crystal; symmetry; case; theory; remark; result; expt.
Ca5O6Zn; C2/m; -; the study of doping limits (r2SCAN, against HSE06's band edges); -; "n-type doping limit below the conduction-band bottom 1.58 eV; p-type doping limit above the valence-band top 0.64 eV"; -
Ir5La8Sr; C2/m; -; r²SCAN; -; "density 7.58 g/cm³; energy above competing phases 15 meV/atom; cohesive energy 5.59 eV/atom; states at Fermi level 0.75 per eV per atom"; -
ErO6Sm3(21-34); R-3; -; G0W0@r2SCAN, with the vacuum from r2SCAN; "about 0.3 eV less on a face of like energy; 4f levels left out"; "electron affinity by G0W0 at the most stable face 0.33 eV; ionisation energy by G0W0 at the most stable face 6.38 eV"; -
Ba3Au2; R-3; (10-10) surface; r²SCAN; -; work function 2.46 eV; -
Nd2O6PtZn; P2_1/c; -; HSE06; -; formation energy -2.26 eV/atom; -
Bi2Ca3Ge3O12; P2_1/m; -; HSE06; -; "calculated least direct gap 4.60 eV; calculated band gap with spin-orbit coupling 4.12 eV; density 5.20 g/cm³; energy above competing phases 40 meV/atom"; -
clinopyroxene CaGe2NiO6(110); -; -; r2SCAN+U; -; surface energy 0.93 J/m2; -
Ni16SnSi15O48; P1; -; r2SCAN+U; or more; "electron mass in the heaviest direction 50 mₑ; hole mass in the heaviest direction 50 mₑ"; -
In3CrO6; Ia-3; -; r2SCAN+U+rVV10; -; "shear modulus 74 GPa; Young's modulus 195 GPa"; -
MnSe4Si2; R-3m; -; r2SCAN+rVV10; -; "density 4.98 g/cm³; energy above competing phases 204 meV/atom; cohesive energy 3.80 eV/atom; states at Fermi level 0.20 per eV per atom"; -
layered perovskite rubidium tetrafluoromanganate(II); -; start: HSE06; spin-polarised G0W0@HSE06; -; margin from the conduction edge up to the lowest empty d level by G0W0 from HSE06 2.28 eV; -
lead(II) oxide; Pmn2_1; -; HSE06; -; calculated band gap 2.58 eV; PbO (tetragonal, P4/nmm): band gap = 1.9 eV (indirect)